DFT results

V₂CrIr₂CuAl₂ (space group P-4m2, No. 115) by r2SCAN → magnitude of the V spin magnetic moment with spin-orbit coupling 0.84 Bohr magnetons, magnitude of the Cr spin magnetic moment with spin-orbit coupling 1.58 Bohr magnetons
Bi₂CuSnSe₅ (space group Cmc2₁, No. 36) by r2SCAN+rVV10 → unscreened plasma frequency 1.83 eV, r.m.s. Fermi speed 3.43 ×10⁵ m/s, ρλ 52.5 ×10⁻¹⁶ Ω m², lowest free-carrier plasma energy 1.67 eV, max. plasma freq. 1.96 eV, electrical resistivity times electron mean free path (ρ·λ) for transport along the best axis 47.9 ×10⁻¹⁶ Ω m²
SbBO3 (space group P21/c) by r2SCAN+rVV10 → shear modulus G 23.8 GPa, E-modulus 58.9 GPa, ν 0.24, mass density 4.60 g cm⁻³, K 35.2 GPa, universal anisotropy index A^U 4.8
Pd₂Ag₂Al (space group I4/mmm, No. 139) by r2SCAN → orbital-resolved DOS at EF for Pd 4d (eV⁻¹ per Pd atom) 0.17, orbital-resolved DOS at EF for Ag 4d (eV⁻¹ per Ag atom) 0.035, orbital-resolved DOS at EF for Al 3p (eV⁻¹ per Al atom) 0.31
Sr₃In₂(PO₄)₄ (space group P2₁/c, No. 14) by r2SCAN → energy separation between the two highest valence bands 0.00 eV
CrV3O9 (space group C2/c) by r2SCAN+U → shear modulus G 30.5 GPa, E-modulus 74.4 GPa, ν 0.22, mass density 2.97 g cm⁻³, K 42.4 GPa, universal anisotropy index A^U 0.72
HfCuIn₂ (space group P4/mmm, No. 123) by r2SCAN → reflectivity for light of wavelength 450 nm 53 %, reflectivity for light of wavelength 550 nm 54 %, reflectivity for light of wavelength 633 nm 52 %, reflectivity for light of wavelength 650 nm 51 %
C₈H₂₂I₆N₂Sn₂ (space group C2/c, No. 15) by r2SCAN+rVV10 → effective mass of electrons along the crystallographic c axis 0.49 m0
Rh₂CuGa (space group P4/mmm, No. 123) by r2SCAN → Ga 4p orbital occupancy per atom 2.1, barycentre of the filled part of the Ga 4p band referenced to the Fermi energy -4.05 eV
Na₂Mn₂PaSe₆ (space group C2/m, No. 12) by r2SCAN+rVV10 → nearest-neighbour Mn–Se distance 2.61 Å, nearest-neighbour Pa–Se distance 2.75 Å, nearest-neighbour Na–Se distance 2.91 Å
Ba₃Zn₂Bi₂Sb₂ (space group C2/m, No. 12) by r2SCAN+rVV10 → stiffness matrix element C44 28.2 GPa, stiffness matrix element C55 23.6 GPa, stiffness matrix element C66 19.1 GPa, stiffness matrix element C15 7.0 GPa, stiffness matrix element C25 3.1 GPa, stiffness matrix element C35 1.6 GPa
Pd2Pt3Zn (space group Fddd) by r2SCAN → ε2 at 0.5 eV excluding the intraband (Drude) term 207, ε2 at 0.75 eV excluding the intraband (Drude) term 105, ε2 at 1 eV excluding the intraband (Drude) term 55, ε2 at 1.25 eV excluding the intraband (Drude) term 39, ε2 at 1.5 eV excluding the intraband (Drude) term 27, ε2 at 2 eV excluding the intraband (Drude) term 19